Compound & System & Functional & Remark & Result \\
\hline
wurtzite Al$_{0.75}$Sc$_{0.25}$N alloyed with Ga at 33.3% of the cation sites & stress-free, one quasi-random Al20Ga16Sc12N48 cell, uniform polarization reversal through the layered hexagonal structure & r2SCAN & not checked against measurements & ferroelectric switching barrier 214.1 meV per formula unit; energy difference between the reversed and initial states at fixed dopant positions 3.5 meV per formula unit \\
bare TiN(100) & MoF6 adsorbed on a full inhibitor layer of ethanol (bound by EtOH → C2H5O* + ½ H2; 6.7 per nm²), less one molecule per cell,, 1.78 nm² cell & transition-state theory on r2SCAN+rVV10 & not checked against measurements; with estimated vibrations & E$_a$(molecular desorption, 400 °C) in the Arrhenius rate law 4.49 eV; log10(ν$_{des}$ / s⁻¹) for desorption of the intact molecule at 400 °C 17.8; lg(k$_{des}$/s⁻¹), molecular desorption, T = 250 °C -25.5; lg(k$_{des}$/s⁻¹), molecular desorption, T = 400 °C -15.9; lg(k$_{des}$/s⁻¹), molecular desorption, T = 550 °C -9.7 \\